Calculated properties

lanthanum(III) molybdate (La₂Mo₃O₁₂) (space group C2/c, no. 15), (021) surface
functional: r2SCAN meta-GGA
surface energy σ: 0.54 J/m2

HfZnAs₂ (space group I-42d, no. 122)
functional: r2SCAN+rVV10
net spin moment: 0.00 μB per atom

KLa₄InTe₄ (space group P2/m, no. 10)
functional: r2SCAN+rVV10
E_form: -1.53 eV/atom

LiBeVO4 (space group I-4), neutral O vacancy
functional: PBE0
ΔM_tot per vacancy: 0.00 μ_B

K24Mg3HgI32 (space group Pm-3m)
functional: HSE06 hybrid DFT
calculated energy gap including spin-orbit interaction: 2.85 eV

Al₈O₇Cl₈ (space group P-1, no. 2)
functional: HSE06 hybrid DFT
calculated band gap: 3.27 eV

HoNi₂B₂ (space group C2/c, no. 15), (110) surface, no spin
functional: r2SCAN meta-GGA
vacuum work function: 2.80 eV

Hf2ZrO (space group Cc)
functional: r2SCAN meta-GGA
theoretical density: 11.06 g/cm^3
energy relative to the most stable decomposition products: 6 meV atom⁻¹
cohesion energy: 6.79 eV/atom
D(E_F): 0.27 per eV per atom

NdNiB (space group P4/nmm, no. 129)
functional: r2SCAN+rVV10
shear modulus G: 43 GPa
Young's modulus E: 107 GPa

PtSnTe (space group P213)
functional: r2SCAN meta-GGA
shear modulus G: 61 GPa
Young's modulus E: 154 GPa

MgSc₂Te₄ (space group P-3m1, no. 164)
functional: r2SCAN+rVV10
atomic volume: 28.9 Å³/atom

SrPbSIF (space group P4/nmm, no. 129), hydrogen interstitial (Hᵢ)
functional: the study of a defect (r2SCAN, against HSE06's band edges)
mid-gap defect formation energy in the most favourable chemical-potential limit: 1.37 eV

YAuS2 (space group R-3m)
functional: r2SCAN meta-GGA
shear modulus G: 10 GPa
Young's modulus E: 29 GPa

MgWN₂ (space group P6₃/mmc, no. 194)
functional: HSE06 hybrid DFT
calculated direct gap E_g^dir: 2.41 eV
calculated energy gap including spin-orbit interaction: 1.60 eV

Li₂HgAl₂S₅ (space group Cm, no. 8), phosphorus replacing sulfur (P_S)
functional: r2SCAN, against HSE06's band edges
donor CTL below the CB minimum: 2.34 eV
acceptor charge transition level referenced to the VBM: 1.21 eV
distance of the deepest charge transition level from the closer band edge: 1.21 eV
acceptor-related emission peak energy: 1.77 eV
classical energy barrier to non-radiative capture at the defect: 1.98 eV

Ba₂AgTaO₅ (space group Cmmm, no. 65)
functional: r2SCAN meta-GGA
atomic volume: 16.2 Å³/atom